Calculated properties

According to PBEsol + Boltzmann transport with a constant mean free path, the La-Ni-In compound LaNi$_{2}$In (Pmma, #51) (DFT-r2SCAN optimised structure, b$_{0}$ < a$_{0}$ < c$_{0}$) (remark: the same calculation in r2SCAN missed its lab check) has an ordinary weak-field Hall coefficient at 295 K (negative if electron-like) (field along a) of 1.55 ×10⁻¹⁰ m³/C, an ordinary weak-field Hall coefficient at 295 K (negative if electron-like) (field along b) of -2.44 ×10⁻¹⁰ m³/C, an ordinary weak-field Hall coefficient at 295 K (negative if electron-like) (field along c) of 0.047 ×10⁻¹⁰ m³/C and an ordinary weak-field Hall coefficient at 295 K (negative if electron-like) (averaged over directions) of -0.280 ×10⁻¹⁰ m³/C. According to PBEsol + Boltzmann transport with a constant relaxation time, the Lu-Ni-Al compound Lu$_{3}$Ni$_{8}$Al (P6$_{3}$/mmc, #194) (r²SCAN geometry) (remark: the same calculation in r2SCAN missed its lab check on Hall coefficients for a constant mean free path) has an ordinary weak-field Hall coefficient at 295 K (negative if electron-like) (field along a) of -3.65 ×10⁻¹⁰ m³/C, an ordinary weak-field Hall coefficient at 295 K (negative if electron-like) (field along c) of 12.4 ×10⁻¹⁰ m³/C and an ordinary weak-field Hall coefficient at 295 K (negative if electron-like) (averaged over directions) of 1.69 ×10⁻¹⁰ m³/C. At the r2SCAN + SOC + Boltzmann transport with a constant relaxation time level, lutetium copper silicide (Lu$_{3}$Cu$_{4}$Si$_{4}$) (Immm, #71) (crystal structure from r²SCAN, cell edges a, b, c in order of increasing length) (remark: the same calculation in r2SCAN missed its lab check on Hall coefficients for a constant mean free path; a component's sign depends on the scattering that is assumed; so anisotropic that a polycrystal's value can lie far from the mean) shows an ordinary weak-field Hall coefficient at 295 K (negative if electron-like) (field along a) of 5.32 ×10⁻¹⁰ m³/C, an ordinary weak-field Hall coefficient at 295 K (negative if electron-like) (field along b) of -1.25 ×10⁻¹⁰ m³/C, an ordinary weak-field Hall coefficient at 295 K (negative if electron-like) (field along c) of 9.89 ×10⁻¹⁰ m³/C and an ordinary weak-field Hall coefficient at 295 K (negative if electron-like) (averaged over directions) of 4.65 ×10⁻¹⁰ m³/C. According to PBEsol + Boltzmann transport with a constant mean free path, tantalum osmium telluride (TaOsTe$_{4}$) (Pmn2$_{1}$, #31) (crystal structure from r²SCAN, cell edges a, b, c in order of increasing length) (remark: the same calculation in r2SCAN missed its lab check; without dispersion, so weakly bound layers or chains may lie too far apart; so anisotropic that a polycrystal's value can lie far from the mean) has an ordinary weak-field Hall coefficient at 295 K (negative if electron-like) (field along a) of 30.3 ×10⁻¹⁰ m³/C, an ordinary weak-field Hall coefficient at 295 K (negative if electron-like) (field along b) of 10.1 ×10⁻¹⁰ m³/C, an ordinary weak-field Hall coefficient at 295 K (negative if electron-like) (field along c) of 4.92 ×10⁻¹⁰ m³/C and an ordinary weak-field Hall coefficient at 295 K (negative if electron-like) (averaged over directions) of 15.1 ×10⁻¹⁰ m³/C. According to r2SCAN + Boltzmann transport with a constant relaxation time, rock-salt TiN (Fm-3m) (r2SCAN structure) (remark: this method missed its lab check on Hall coefficients for a constant mean free path) has an ordinary weak-field Hall coefficient at 295 K (negative if electron-like) of -0.942 ×10⁻¹⁰ m³/C. According to r2SCAN + SOC + Boltzmann transport with a constant mean free path, Na2Tl (C2221) (r2SCAN structure, axes a < c < b) (remark: the same calculation in r2SCAN missed its lab check; its Fermi surface is small, so slight doping could change this greatly) has an ordinary weak-field Hall coefficient at 295 K (negative if electron-like) (field along a) of 0.954 ×10⁻¹⁰ m³/C, an ordinary weak-field Hall coefficient at 295 K (negative if electron-like) (field along b) of -91.7 ×10⁻¹⁰ m³/C, an ordinary weak-field Hall coefficient at 295 K (negative if electron-like) (field along c) of -102 ×10⁻¹⁰ m³/C and an ordinary weak-field Hall coefficient at 295 K (negative if electron-like) (averaged over directions) of -64.3 ×10⁻¹⁰ m³/C. At the LAK + Boltzmann transport with a constant mean free path level, fcc La (r²SCAN geometry) (remark: the same calculation in r2SCAN missed its lab check; the structure isn't fully relaxed; the lattice has imaginary phonons at 295 K in one or more functionals) shows an ordinary weak-field Hall coefficient at 295 K (negative if electron-like) of -0.091 ×10⁻¹⁰ m³/C. According to LAK + Boltzmann transport with a constant mean free path, the La-Ga compound LaGa$_{6}$ (P4/nbm, #125) (r²SCAN geometry) (remark: the same calculation in r2SCAN missed its lab check; so anisotropic that a polycrystal's value can lie far from the mean) has an ordinary weak-field Hall coefficient at 295 K (negative if electron-like) (field along a) of -11.3 ×10⁻¹⁰ m³/C, an ordinary weak-field Hall coefficient at 295 K (negative if electron-like) (field along c) of -5.67 ×10⁻¹⁰ m³/C and an ordinary weak-field Hall coefficient at 295 K (negative if electron-like) (averaged over directions) of -9.45 ×10⁻¹⁰ m³/C.